First-principles data

Calculations on a neutral Se vacancy in TiSe (Pnma) (32-atom cell, Se-rich) with DFT-PBEsol yield a formation energy E_f of 4.08 eV.
With vdW-DF-C09, we obtain for a neutral O interstitial in In3GaAl2N6 (Cm) (36-atom cell, from the pure elements) (remark: doubtful: it includes the strain energy of another functional's geometry) a formation energy E_f of -0.18 eV.
With r²SCAN+D3(BJ)-ATM, we obtain for a neutral Mo self-interstitial (Mo_i) in bcc molybdenum (vs. pure elements, 32 atoms/cell) (remark: doubtful) a formation energy E_f of 8.29 eV.
Calculations on a neutral C-on-Si antisite (site 2 of 4) in SnSi4C5 (R3m) (30-atom cell, from the pure elements) with DFT-PBEsol yield a formation energy E_f of 4.17 eV.
Calculations on a neutral P-on-N antisite defect (P_N) in Ga4NP3 (#115) (vs. pure elements, 32 atoms/cell) with DFT-r2SCAN yield a formation energy E_f of -0.83 eV.
With DFT-PBE, we obtain for the neutral W vacancy (V_W) in B2TaW (#166) (vs. pure elements, 28 atoms/cell) a formation energy E_f of 4.29 eV.
With MACE-MPA-0 (machine-learned potential), we obtain for a neutral W-on-Co antisite defect (W_Co) in Co4NbW (#216) (vs. pure elements, 24 atoms/cell) a formation energy E_f of 0.76 eV.
Calculations on a neutral Li interstitial in MgO2 (Pa-3) (24-atom cell, Mg-rich) with DFT-PBEsol (remark: doubtful: it includes the strain energy of another functional's geometry) yield a formation energy E_f of 1.75 eV.
With DFT-PBE, we obtain for the neutral Sn vacancy (V_Sn) in Li2N2Sn (#164) (vs. pure elements, 45 atoms/cell) (remark: doubtful: it includes the strain energy of another functional's geometry) a formation energy E_f of 6.00 eV.
Calculations on neutral H in an interstitial position (H_i) in PtZn2 (#225) (vs. pure elements, 24 atoms/cell) with MACE-MPA-0 (machine-learned potential) yield a formation energy E_f of 0.34 eV.
Calculations on a neutral Ta vacancy (site 1 of 4) in Ta7NbC8 (C2/m) (32-atom cell, from the pure elements) with PET-OMAD-S (machine-learned potential) yield a formation energy E_f of 4.39 eV.
Calculations on a neutral Ga vacancy (site 1 of 2) in Ga2ScN3 (P63mc) (48-atom cell, from the pure elements) with DFT-PBE yield a formation energy E_f of 6.88 eV.
With DFT-PBEsol, we obtain for a neutral Si-on-Ge antisite defect (Si_Ge) (site 1 of 2) in Ge3Si7 (#44) (Si-rich limit, 30-atom supercell) a formation energy E_f of 0.01 eV.
Calculations on neutral H in an interstitial position (H_i) in LuO2Rb (#166) (vs. pure elements, 28 atoms/cell) with DFT-PBE yield a formation energy E_f of 2.38 eV.
With DFT-PBE, we obtain for the neutral As vacancy (V_As) in B1 scandium arsenide (Sc-rich limit, 32-atom supercell) a formation energy E_f of 0.22 eV.
With PET-MAD-S 1.6 (machine-learned potential), we obtain for a neutral Al-on-Cu antisite in AuCuAl4 (Cccm) (36-atom cell, from the pure elements) a formation energy E_f of 0.78 eV.